DFT results

LAK on r2SCAN geometries gives a Ga atom (bonded to 5 O; 3.82 Å from the defect) at interstitial H (charge -1; as a hydroxyl; nearest metals Zn at 2.5 Å, Ga at 2.5 Å, Ga at 2.5 Å, Ga at 2.6 Å and Ga at 2.8 Å) in amorphous oxide of Ga and Zn in the atomic ratio 5:1 (remark: such values missed their lab check; a learned potential made the glass; metals trap two of the electrons; includes a lasting rearrangement of the glass) a ⁷¹Ga quadrupolar coupling constant C_Q of 11.5 MHz.
LAK on r2SCAN geometries gives a Ga atom (bonded to 4 O; 3.79 Å from the defect) at interstitial H (charge -1; as a hydroxyl; nearest metals Ga at 2.3 Å, Ga at 2.6 Å, In at 2.7 Å, Ga at 2.8 Å and Ga at 3.1 Å) in amorphous oxide of In and Ga in the atomic ratio 1:5 (remark: such values missed their lab check; a learned potential made the glass; metals trap two of the electrons, and in HSE06 such forms are almost never as stable as charge +1) a ⁷¹Ga quadrupolar coupling constant C_Q of 15.1 MHz.
LAK on r2SCAN geometries gives a Ga atom (neighbours O at 1.84, 1.85, 2.06 and 2.09 Å; H at 1.60 Å; nearest metal Zn at 2.98 Å; 1.6 Å from the defect) at an O vacancy holding one H (charge -1; as H on metal; the missing O was bonded to 3 In and 1 Ga; nearest metals Ga at 2.0 Å, In at 2.3 Å, In at 2.3 Å, In at 2.4 Å and Ga at 2.8 Å) in amorphous In-Ga-Zn-O (In:Ga:Zn = 2:3:1) (remark: such values missed their lab check; a learned potential made the glass; it may ionize in a larger cell; metals trap two of the electrons, and in HSE06 such forms are almost never as stable as charge +1; includes a lasting rearrangement of the glass; the sign means little, as η is near 1) a ⁷¹Ga quadrupolar coupling constant C_Q of -24.8 MHz and an EFG tensor asymmetry of 0.90.